{"formula": "arsenic triselenide", "sg": "C2/m", "case": "2D sheet, 2L", "xc": "DFT (LDA)", "CBM effective mass [mₑ]": 0.14}
{"formula": "CdMgO3Zn", "sg": "P3m1", "xc": "DFT-PBE", "CBM effective mass [mₑ]": 0.19}
{"formula": "Cs4HfZrIBr11", "sg": "Cm", "xc": "DFT-PBEsol", "remark": "doubtful", "CBM effective mass [mₑ]": 1.76}
{"formula": "MgO6TaV", "sg": "Amm2", "xc": "DFT-r2SCAN", "remark": "doubtful", "CBM effective mass [mₑ]": 2.58}
{"formula": "InAlO3", "sg": "Cm", "xc": "DFT-PBE", "CBM effective mass [mₑ]": 0.24}
{"formula": "AsGaIn2P2", "sg": "Cc", "xc": "DFT-PBEsol", "CBM effective mass [mₑ]": 0.05}
{"formula": "Al3As2InSb2", "sg": "Fmm2", "xc": "DFT (LDA)", "CBM effective mass [mₑ]": 0.09}
{"formula": "W3MoS7Te", "sg": "Cm", "xc": "r²SCAN+D3(BJ)", "CBM effective mass [mₑ]": 0.59}
{"formula": "Mg2ZnCdCl8", "sg": "P-1", "xc": "PBE+D3(BJ)", "CBM effective mass [mₑ]": 0.45}
{"formula": "Mg3Cd5S8", "sg": "Pm", "xc": "DFT (LDA)", "CBM effective mass [mₑ]": 0.17}
{"formula": "ordered In0.5Ga0.5Se", "sg": "P-3m1", "case": "2D sheet, number of layers: 1", "xc": "PBE+D3(BJ)", "CBM effective mass [mₑ]": 0.16}
{"formula": "Al5As2In3P4Sb2", "sg": "Cm", "xc": "DFT-PBEsol", "CBM effective mass [mₑ]": 0.12}
{"formula": "K4ZnAsP", "sg": "R3m", "xc": "DFT-r2SCAN", "CBM effective mass [mₑ]": 0.28}
{"formula": "ordered Si1.5Ge1.5N4", "sg": "C2", "xc": "DFT-PBE", "CBM effective mass [mₑ]": 0.34}
{"formula": "BaSrHfTiO6", "sg": "Cm", "xc": "DFT-PBE", "CBM effective mass [mₑ]": 0.67}
{"formula": "ordered Sn0.25Ge0.75O2", "sg": "C2/m", "xc": "DFT-PBE", "CBM effective mass [mₑ]": 0.19}